Simulation summary

Within DFT-r2SCAN, vanadium monoselenide (P6₃/mmc, No. 194) (under uniaxial strain of +0.8% in the [11̄00] direction) (remark: not the ground state) is found to have a mean lateral strain ε_lat of -0.232 %.